First-principles data

HfSi4C5 in #160; PBE; E_f -0.15 eV atom⁻¹